We ran DFT-PBEsol on Ba3AgN (Pm-3m) and found that its average volume per atom is 32.6 Å^3/atom.
We ran r2SCAN+rVV10 on BiSnTc3Mo5W10 (Amm2) (spin-unpolarized) and found that its average volume per atom is 16.6 Å^3/atom.
When KNbSiO5 (P21/c) is calculated with DFT-r2SCAN, the average volume per atom is 13.1 Å^3/atom.
When Co7CaF16 (I422) is calculated with DFT-HSE06, the average volume per atom is 11.0 Å^3/atom.
We ran DFT-r2SCAN on AlBa2KO4 (Pnma) and found that its average volume per atom is 17.3 Å^3/atom.
When BaSi5PN9 (Cm) is calculated with DFT-r2SCAN, the average volume per atom is 11.8 Å^3/atom.
We ran HSE06+D3 on Cd5S5HCl (Pmn21) and found that its average volume per atom is 22.6 Å^3/atom.
When BiLi7S2 (C2/m) is calculated with r2SCAN+rVV10, the average volume per atom is 16.9 Å^3/atom.
When Th2Rh2O7 (Fd-3m) is calculated with DFT-r2SCAN, the average volume per atom is 13.0 Å^3/atom.
When Tl2Ba2HfNb2O10 (Cmcm) is calculated with DFT-r2SCAN, the average volume per atom is 15.4 Å^3/atom.
We ran DFT-r2SCAN on AlLa3SrN3 (I4mm) and found that its average volume per atom is 21.2 Å^3/atom.
When tetragonal BaCN2 is calculated with DFT-r2SCAN, the average volume per atom is 16.3 Å^3/atom.
When Sr2HfO4 (Pbca) is calculated with DFT-r2SCAN, the average volume per atom is 15.2 Å^3/atom.
When V2(OH)2C (C2/m) is calculated with r2SCAN+D4, the average volume per atom is 8.1 Å^3/atom.
We ran r2SCAN+rVV10 on Tm11Sb2Te20 (P2/m) and found that its average volume per atom is 33.4 Å^3/atom.
When KTa7V2C9 (P4/mmm) is calculated with DFT-r2SCAN, the average volume per atom is 12.0 Å^3/atom.